First-principles data

| Formula | System | Theory | Remark | Core-level In 3d binding-energy shift (relative to its element's mean in the defect-free film) [eV] |
|---|---|---|---|---|
| amorphous In-Ga-Zn oxide (In:Ga:Zn = 2:1:3) | In atom (neighbours O at 2.10, 2.14, 2.17, 2.21, 2.29 and 2.51 Å; nearest metal Zn at 2.90 Å; 2.34 Å from the defect) at interstitial H (charge +1; as a hydroxyl; nearest metals Zn at 2.3 Å, In at 2.3 Å, Zn at 2.4 Å, Ga at 2.7 Å and Zn at 3.0 Å) | HSE06 ΔSCF on r²SCAN geometries | not checked against measurements; a learned potential made the glass; without the cell's charged background, about 0.2 eV higher per unit of positive charge | 0.42 |
| amorphous InGaZnO_x (In/Ga/Zn molar ratio 5/1/6) | In atom (neighbours O at 2.08, 2.12, 2.13, 2.15, 2.26 and 2.46 Å; nearest metal Zn at 3.02 Å), quenched sample no. 4, free of defects | HSE06 ΔSCF on r²SCAN geometries | not checked against measurements; a learned potential made the glass | -0.26 |